When an O dangling bond (backed by one Si) with added H near the interface of SiO2 on Si(111) (4.2 Å into the amorphous SiO2 from interface 1) is calculated with DFT-r2SCAN (remark: one site in one model; the defect moves or rebonds away from this site; its rebonding leaves an atom further out short of a bond; a lower structure may be missing; the same calculation in HSE06 missed its lab check), the hydrogen binding energy relative to the interstitial 5.3 Å inside amorphous SiO₂, with the Fermi level at the middle of the Si band gap (positive if bound) is 1.90 eV and the E_bind(H) referenced to H interstitial 5.3 Å deep in a-SiO₂, E_F = E_C of Si, positive for binding is 2.25 eV.
We ran ωB97X-D3(BJ) on the gas-phase protolysis NbCp(CO)4 + HI → NbI(CO)4 + CpH and found that its first reactant's reacting Nb–C bond length is 2.38 Å, its Mayer bond index for the Nb-C bond that reacts in the first reactant is 1.92, its Hirshfeld stockholder charge of the first reactant's niobium atom is 0.33 e, its separation between the H and I atoms of the second reactant's reacting bond is 1.61 Å and its H-I Mayer BO (reacting bond, reactant 2) is 0.99.
When the ligand transfer F* + TiCl4 → Cl* + TiFCl3, which hands Cl to a top Al atom (originally bonded to 3 O and 3 F; already with 2 Cl in place of as many F) on fluorinated α-Al₂O₃(0001) with 15.3 F/nm² (1.37 nm² cell) is calculated with rev-vdW-DF2//r2SCAN+rVV10 (remark: not checked against measurements; a state may be metastable), the energy of the separated products relative to the separated reactants, in the most stable surface configuration found is 1.15 eV.
We ran DFT-r2SCAN on magnesium on the Al sublattice at the Σ3 (111)[1-10] symmetric tilt grain boundary in RuAl with the CsCl structure (1.62 solute atoms per nm²) (remark: not checked against measurements) and found that its segregation energy relative to the equivalent site in bulk RuAl (negative if bound), most stable site is -1.07 eV.
When the reaction Al(C2H5)* → Al* + C2H5* on Al/Cu-terminated θ-CuAl2(101) is calculated with rev-vdW-DF2 (remark: this method puts whole depositions too far uphill), the reaction energy at infinite separation of the adsorbed species is 0.07 eV.
When O₂ adsorbed on Rh(111) already carrying 3.0 PF₃ adsorbates per square nanometre (1.01 nm² cell) is calculated with r2SCAN+rVV10//rev-vdW-DF2 (remark: the same calculation in rev-vdW-DF2 missed its lab check on clean surfaces; the slab's lower magnetic state isn't used), the binding energy to the surface (negative if bound) is -1.72 eV.
When RuCl₂(CO)₃ adsorbed on the Ru(0001) surface precovered with 15.7 × 10^14 Zn atoms/cm² (1.02 nm² cell) is calculated with r2SCAN+rVV10//rev-vdW-DF2 (remark: the same calculation in rev-vdW-DF2 missed its lab check on clean surfaces; it may split as it lands), the binding energy to the surface (negative if bound) is -2.67 eV.
We ran r2SCAN with HSE06 band edges on a strontium substitutional on niobium in rhombohedral LiNbO₃ [R3c, rhombohedral] (in the growth that favours it most, with chemical potentials relative to the elements of -6.12 eV for Sr and -7.72 eV for Nb) (remark: not converged with the cell's size; not checked against measurements) and found that its formation energy with the Fermi level at midgap is 3.76 eV.
We ran r2SCAN+rVV10 on the reaction O-H* + BCl3 → O-BCl2* + HCl (first ligand exchange) on hydroxylated monoclinic HfO₂(001), with 7.6 bridging OH per nm² (1.06 nm² cell) (remark: not checked against measurements) and found that its adsorption energy prior to reaction (negative values indicate binding) is -2.04 eV, its E_rxn (non-interacting reactants to non-interacting products) is -1.62 eV, its ΔE (separated reactants → adsorbed products, before desorption) is -2.17 eV and its volatile by-product desorption energy is 0.55 eV.
We ran RPBE on an ordered alloy with titanium at a site fraction x = 1/16 on the molybdenum sublattice of Mo [Im-3m, cubic] (neutral Mo15Ti cell of symmetry Pm-3m) and found that its mean a-axis lattice parameter in terms of the host cell is 3.176 Å.
We ran B3LYP-D4/C-PCM on the second intermediate in the aqueous cleavage of the Al-Sb bond of Al(OH)2(H2O)-SbH2 (a cluster model of AlSb) by HCl (3 further explicit waters, etchant at 1 mol/L, its parts already together, a path on which the metal first binds the new group; at this point: with the bond broken and a new group other than water on the metal) and found that its angle between the newly bound group and the leaving group at the reaction center is 120 °.
We ran HSE06 on r2SCAN geometries on an In atom (neighbours O at 2.09 and 2.14 Å; H at 2.02 Å; nearest metal Zn at 3.24 Å; 1.59 Å from the defect) with the most spin in its sphere at an O vacancy holding one H (charge 0; as H on metal; the missing O was bonded to 2 In and 2 Zn; nearest metals In at 1.6 Å, In at 2.1 Å, Zn at 2.3 Å, Zn at 3.1 Å and Zn at 3.5 Å) in amorphous oxide with a metal composition of In:Ga:Zn = 5:1:6 (remark: not checked against measurements; a learned potential made the glass; it may ionize in a larger cell; this method's Ga and In couplings were 30 to 70% too small in two measured radicals; the isotropic part lacks core polarization; this form is never the stable one in HSE06) and found that its isotropic ¹¹⁵In HFCC is 7521 MHz, its ¹¹⁵In A-tensor principal value (smallest by absolute value) is 7428 MHz, its ¹¹⁵In A-tensor principal value (middle by absolute value) is 7432 MHz and its ¹¹⁵In hyperfine coupling tensor principal component (largest in magnitude) is 7703 MHz.
We ran RPBE//rev-vdW-DF2 on the reaction Ni(Me-amd)2(g) + SiH4(g) → Ni(s) + [CH3][N]1[SiH]2[N]([CH3])[C]12[CH3](g) + C2H6(g) + 2 CH2NH(g) (Me-amd: N,N'-dimethylacetamidinate) (remark: this method missed its lab check, putting depositions too far uphill) and found that its electronic contribution to the reaction energy is -0.06 eV, its reaction Gibbs energy at 200 °C with all gaseous species at partial pressures of 1 bar is -1.60 eV, its reaction Gibbs energy at 300 °C with all gaseous species at partial pressures of 1 bar is -1.93 eV and its reaction Gibbs energy at 400 °C with all gaseous species at partial pressures of 1 bar is -2.25 eV.
We ran PBEsol ΔSCF on r2SCAN+rVV10 geometries on a surface Si atom (bonded to 3 Co and 3 Si, and to O of the adsorbate; 0.1 Å below the adsorbate-free surface's top heavy atom) beside intact adsorbed tBuOH on clean Si-Co-Si trilayer-terminated CoSi₂(111) (coverage 0.91 per nm²) (remark: its lab check passed, but had no case like this) and found that its binding energy of the Si 2p3/2 photoemission line (zero at the Fermi level, calibrated using one measured line) is 99.82 eV and its Si 2p3/2 chemical shift referenced to the substrate's own Si 2p3/2 line is 0.24 eV.
We ran r2SCAN+rVV10 on the band of the Mo-O stretch of O bonded to Mo and Ti (mixed with the Ti-O stretch of O bonded to Mo and Ti; the lower in wavenumber of 2 such; one mode per cell) at the reacting site after the step MoO2Cl2 → MoO2Cl* + Cl* on bare TiN(100) (1.2 nm² cell) (remark: not checked against measurements; the product may have lower forms) and found that its IR band intensity per simulation cell (electric field along the surface normal) is 13 km/mol.
We ran PBEsol ΔSCF on r2SCAN+rVV10 geometries on a surface W atom (bonded to 10 W, and to O of the adsorbate; 0.3 Å above the adsorbate-free surface's top heavy atom) beside intact adsorbed O2 on bare W(110) (coverage 0.88 per nm²) (remark: its lab check passed, but had no case like this; at best metastable, as a reacted form is lower) and found that its binding energy of the W 4f7/2 photoemission line (zero at the Fermi level, calibrated using one measured line) is 31.55 eV and its W 4f7/2 chemical shift referenced to the substrate's own W 4f7/2 line is 0.16 eV.